Simulation summary

Q: What does r2SCAN+rVV10 give for a vacuum-separated Hf₀.₅Zr₀.₅O₂ (011) slab containing 8 cation planes and constructed from the non-centrosymmetric orthorhombic structure (space group Pca2_1) (polar axis along c, alternating Hf and Zr planes, 4 H₂O adsorbed on each surface and 1 H⁺ transferred from the positive to the negative surface per 37 Å² cell) (remark: not checked against measurements)?
A: The mean d(M–O_3c) at the P⁻ surface is 2.10 Å, the mean net atomic charge from Bader analysis for oxygen bonded to 3 cations on the face at the negative end of the polarisation is -1.31 e, the mean M–(μ_1-OH) distance on the P− side is 2.09 Å, the average Bader charge qB of OH attached to 1 cation on the negatively polarised face is -0.68 e, the ⟨d(M–OH)⟩ for μ_2-OH on the P− face is 2.21 Å and the Bader charge averaged over OH species bonded to 2 cations at the surface with negative bound charge is -0.71 e.